Simulation summary

[r²SCAN] cubic Al3InAs4 (P-43m, no. 215), boron incorporated on the indium sublattice, alloy with an ordered atomic arrangement: nearest-neighbour B–As distance, charge state 0 = 2.17 Å, off-center distance of the B dopant, charge state 0 = 0.02 Å